First-principles data

a collision-limit estimate on ωB97M-V//PBE0-D3(BJ) run on gas-phase reaction SnF4(C2H4) → SnF4 + C2H4 (remark: not checked against measurements; a ligand is only loosely held; at the collision or kT/h limit) finished: log10(k∞,max/s⁻¹) at 300 °C = 13.1
r2SCAN meta-GGA run on one added water molecule (whole or as two hydroxyls) in amorphous In-Ga oxide (In:Ga = 3:1), at a site beside a void where it rests at charge 0 as two hydroxyls, with O bonded to In at 2.17 Å, In at 2.21 Å, In at 2.23 Å, and O bonded to Ga at 1.86 Å, Ga at 2.17 Å (remark: a learned potential made the glass; not checked against measurements, and a related check on crystals missed; one site in one model) finished: energy of the dissociated state (two OH groups) relative to the molecular state = -0.18 eV
r2SCAN meta-GGA run on alpha-quartz silicon(IV) oxide (P3221), Hf_Si–H_i center, charge -1, C1 symmetry, local vibrational mode: the highest of 4, mainly a stretch of Hf-H finished: harmonic vibrational frequency = 1659 cm^-1, harmonic vibrational frequency (72-site supercell, single k-point) = 1638 cm^-1
transition-state theory on optB88-vdW//r2SCAN+rVV10 run on clean Ru(0001) surface, reaction RuO4 → RuO3* + O* at a full inhibitor layer of acetic acid (bound by AcOH → C2H3O2* + ½ H2; 7.6 per nm²), in-plane cell area 1.57 nm², pressure of the gas 10 Pa (remark: not checked against measurements; each molecule is taken to wait as the bound ion; no saddle was found; the adsorbed precursor is ionized, so this holds only at about one per cell; the inhibitors move aside, over an unknown barrier; the product can fall back, so it assumes a further step that takes 1 s; the products lie above the transition state; with estimated vibrations) finished: base-10 logarithm of the per-site net rate in s⁻¹ at 150 °C, assuming no competing reactions = -21.2, base-10 logarithm of the per-site net rate in s⁻¹ at 250 °C, assuming no competing reactions = -18.5, base-10 logarithm of the per-site net rate in s⁻¹ at 350 °C, assuming no competing reactions = -17.6
ωB97M-V//ωB97X-D3(BJ) run on removal of one neutral chlorine atom from gaseous PtOCl⁻ to leave PtO⁻ (remark: not checked against measurements) finished: reaction energy for dissociation at 0 K = 4.80 eV
PBEsol on r2SCAN geometries run on cubic NiAl (nickel monoaluminide) (Pm-3m), vacancy-mediated migration of In, replacing aluminum, paired with a vacancy on the Al sublattice, rich limits from elemental solids or vacancy formation energy falling to zero, secondary compounds ignored (remark: the same calculation in r2SCAN missed its lab check; an upper bound; diffusion in real samples may be far faster) finished: diffusion activation energy at the equilibrium vacancy concentration under Ni-rich conditions = 2.68 eV, diffusion activation energy at the equilibrium vacancy concentration under Al-rich conditions = 3.80 eV
r2SCAN+rVV10 run on freestanding (001)-oriented antipolar Pbca HfO2 thin film with a thickness of 8 cation layers, indices in the a, b, c = 10.0, 5.2, 5.0 Å setting, adsorbate-free (remark: not checked against measurements) finished: tensile (+) or compressive (−) surface stress along the cell's 5.21 Å axis = -1.18 N/m, surface stress perpendicular to the 5.21 Å cell edge (tensile positive) = 1.35 N/m, magnitude of the shear component of the surface stress along the 5.21 Å axis = 0.01 N/m
transition-state theory on HSE06-D3(BJ)//r2SCAN+rVV10 run on non-crystalline Si3N4 with 4.3 surface NH2 and 4.3 surface NH per square nanometer, reaction N-H* + MoO2Cl2 → N-MoO2Cl* + HCl at a full inhibitor layer of acetylacetone (enol) (bound by Hacac + NH2* → C5H7O2* + NH3; 3.4 per nm²), in-plane cell area 1.16 nm², pressure of the gas 10 Pa (remark: not checked against measurements; from a constrained structure, not a true saddle; its edge-sharing tetrahedra may be unusually reactive; one patch of a glass that a learned potential made; the final products' energy is unknown; the slab has a lower form; with estimated vibrations) finished: base-10 logarithm of the per-site net rate in s⁻¹ at 250 °C, assuming no competing reactions = -29.3, base-10 logarithm of the per-site net rate in s⁻¹ at 400 °C, assuming no competing reactions = -22.8, base-10 logarithm of the per-site net rate in s⁻¹ at 550 °C, assuming no competing reactions = -18.7